First-principles data

LAK on r2SCAN geometries gives an O atom (bonded to 1 In, 1 Ga and 1 Zn; 3.19 Å from the defect) at an O vacancy holding two H (charge 0; as two H on metals; the missing O was bonded to 2 Ga and 1 Zn; nearest metals Ga at 1.9 Å, Zn at 2.1 Å, Ga at 2.2 Å, In at 3.4 Å and Ga at 3.7 Å) in amorphous InGaZnO4 of low density (5.24 g/cm³) (remark: such values missed their lab check; a learned potential made the glass; the sign means little, as η is near 1) a ¹⁷O QCC (C_Q) of 4.71 MHz.

r2SCAN+rVV10 with HSE06 band edges predicts that Ti substituting for In in ordered In0.75Al0.25As (No. 215) (atomically ordered alloy) (remark: such peaks were too low in GaN; this method missed its lab check on levels) has an emission maximum assuming radiative hole capture by a center of charge 0 of 0.57 eV.